{"formula": "monoclinic zirconium(IV) oxide", "sg": "P21/c, no. 14", "case": "substitutional Os impurity at the Zr site, charge 0, spin 1, about C1 symmetry, nucleus: Zr with 7 O at 2.05 to 2.26 Å, 3.19 Å from the atom with the most spin", "xc": "r2SCAN on HSE06 geometries", "remark": "hardly checked against measurements for such a metal; the isotropic part is numerically unsure by about 3 MHz; the isotropic part lacks core polarization; in a test radical the isotropic part was over 25% off the all-electron value", "isotropic ⁹¹Zr HFCC [MHz]": -9.60}
{"formula": "HfZrO4 (hafnium zirconate)", "sg": "Pc, no. 7", "case": "substitutional Ti impurity at the Hf site neighboring a substitutional Al impurity at the Hf site, polar orthorhombic phase, Hf and Zr in alternate (001) planes, charge 0, spin 1/2, about C1 symmetry, nucleus: Zr with 7 O at 2.01 to 2.28 Å, 2.25 Å from the atom with the most spin", "xc": "PBEsol on HSE06 geometries", "remark": "a lower, rearranged state exists; the isotropic part is numerically unsure by about 3 MHz; the isotropic part lacks core polarization", "isotropic ⁹¹Zr HFCC [MHz]": 3.93}